DFT results

| Compound | Space group | System | Functional | Remark | Result |
|---|---|---|---|---|---|
| wurtzite AlN | No. 186 | S–vacancy defect pair (S_N–Vac_N), charge 0, atom: S with 4 Al at 2.21 to 2.31 Å, part of the defect | PBEsol ΔSCF on r2SCAN geometries | such values missed their lab check, which had only other elements | S 2p core-level binding energy shift relative to substitutional S on the N site in charge state +1 -0.57 eV |
| 2H-WS2 | - | C atom occupying a S lattice site, 2H polytype, at the measured lattice, charge 0, atom: S with 3 W at 2.39 to 2.41 Å, 4.0 Å from the defect | PBEsol ΔSCF on r2SCAN geometries | such values missed their lab check, which had only other elements | S 2p BE shift vs. pristine crystal -0.09 eV |
| diamond cubic Si | Fd-3m | S on Si's site next to interstitial N, charge +1, atom: S with 3 Si at 2.30 to 2.33 Å, part of the defect | HSE06 ΔSCF on r2SCAN geometries | such values missed their lab check, which had only other elements; one k-point can split like atoms by about 0.3 eV; less sure, as charge may have moved towards the hole | S 2p core-level binding energy shift relative to substitutional S on the Si site in charge state 0 0.57 eV |
| B4 ZnO | - | S–vacancy defect pair (S_O–Vac_O), charge +2, atom: S with 4 Zn at 2.21 to 2.28 Å, part of the defect | PBEsol ΔSCF on r2SCAN geometries | such values missed their lab check, which had only other elements | S 2p core-level binding energy shift relative to substitutional S on the O site in charge state 0 0.98 eV |
| a-SiO2 on monolayer MoS2 | - | S atom (bonded to 3 Mo at 2.39 Å; 1.5 Å into the monolayer MoS2 from the interface) in a stack | HSE06 ΔSCF on HSE06+D3(BJ) geometries | atoms' shifts narrowly missed their lab check; one small model of the interface | core-level S 2p binding-energy shift (relative to the mean line inside the monolayer MoS2) 0.01 eV |
| monoclinic HfO2 | No. 14 | N–S defect pair (N_O–S_O), charge -1, on the O site with 3 Hf at 2.04 to 2.14 Å and the O site with 4 Hf at 2.14 to 2.25 Å, atom: S with 5 Hf at 2.37 to 3.18 Å and 8 O at 2.67 to 3.01 Å, part of the defect | r2SCAN ΔSCF | such values missed their lab check, which had only other elements | S 2p core-level binding energy shift relative to substitutional S on the O site in charge state 0 -0.19 eV; initial-state component of the S 2p XPS chemical shift, referenced to sulfur substituting for oxygen in the 0 charge state -0.18 eV; final-state contribution to the S 2p core-level shift relative to S on the O site in charge state 0 -0.01 eV |
| amorphous HfO2 on monolayer MoS2 | - | S atom (bonded to 3 Mo at 2.38 to 2.41 Å and 1 Hf at 2.92 Å; 1.5 Å into the monolayer MoS2 from the interface) in a stack | r2SCAN ΔSCF on HSE06+D3(BJ) geometries | atoms' shifts narrowly missed their lab check; one small model of the interface | core-level S 2p binding-energy shift (relative to the mean line inside the monolayer MoS2) 0.31 eV |